Task: estimate the DFT-r2SCAN result for Rb2K2ZrPo4 (P23).
Answer: calculated electronic band gap 2.37 eV

Q: What does DFT-r2SCAN give for a (01$\bar{1}$2)-oriented surface of ScNiBe$_{2}$ (R$\bar{3}$m) (spin polarization neglected)?
A: The vacuum work function is 3.68 eV.

Task: estimate the DFT-r2SCAN result for Ba$_{3}$NiTe$_{4}$ (P4/nmm).
Answer: magnetization M 0.00 Bohr magnetons per atom

Q: What does DFT-r2SCAN give for ordered Rb$_{0.6}$Li$_{0.4}$I (Pnma)?
A: The D$_{calc}$ is 3.61 g/cm^3, the decomposition energy ΔE$_{d}$ (compound minus competing phases) is 42 meV/atom and the cohesive energy is 2.72 eV atom⁻¹.

Task: estimate the r²SCAN+U result for CuCoO$_{2}$ (Pca2$_{1}$).
Answer: site magnetic moment (max.) 2.73 μB, μ_0M_s 0.01 T, magnitude of the spin polarization at the Fermi level 71 % and min(E$_{non}$-FM) − E$_{FM}$ -132 meV per magnetic atom

Task: estimate the DFT-HSE06 result for InV$_{2}$O$_{4}$ (I4$_{1}$/amd).
Answer: HSE06-calculated average altermagnetic (AM) splitting of opposite-spin bands 0.171 eV

Task: estimate the r²SCAN+U result for Cu$_{3}$ScO$_{6}$ (Cmmm).
Answer: D$_{calc}$ 5.41 g/cm^3 and decomposition energy ΔE$_{d}$ (compound minus competing phases) 123 meV/atom

Task: estimate the r²SCAN+rVV10 result for Co$_{2}$Te$_{3}$ (P6$_{3}$/mcm).
Answer: magnetization M 0.10 Bohr magnetons per atom

Q: What does DFT-r2SCAN give for FeAs3 (Im-3)?
A: The G-modulus is 78 GPa and the Young's modulus E is 187 GPa.

Q: What does DFT-r2SCAN give for Sc$_{2}$B (Pmmm)?
A: The enthalpy of formation is -0.36 eV atom⁻¹.

Task: estimate the r²SCAN+rVV10 result for LaVP2 (Cm).
Answer: calculated electronic band gap 0.00 eV

Q: What does r²SCAN+U give for Li$_{10}$Fe$_{6}$V(PO$_{4}$)$_{8}$ (P1)?
A: The volume per atom is 10.3 Å^3/atom.

Task: estimate the r²SCAN+rVV10 result for Au$_{2}$SnMoS$_{6}$ (P1).
Answer: enthalpy of formation -0.45 eV atom⁻¹

Q: What does r²SCAN+rVV10 give for Ag2CuSbO4 (P2_1/c)?
A: The enthalpy of formation is -0.89 eV atom⁻¹.

Task: estimate the r²SCAN+U result for CoAlO3 (R-3).
Answer: calculated E$_{g}$^dir 3.12 eV

Q: What does PET-MAD, harmonic, on a structure that the potential relaxed and DFT didn't give for Al5N4 (P3m1)?
A: The wavenumber of the lowest-lying q = 0 optical phonon computed with an ML potential (negative for an unstable mode) is 16 1/cm, the MLIP highest zone-center phonon frequency without the non-analytical correction is 850 1/cm, the lowest vibrational wavenumber among modes that double the unit cell (machine-learned force field, negative when imaginary) is -60 1/cm, the wavenumber of the largest imaginary mode from a machine-learned force field (written as negative, 0 if absent) is -60 1/cm and the phonon ω$_{max}$ (MLIP) is 855 1/cm.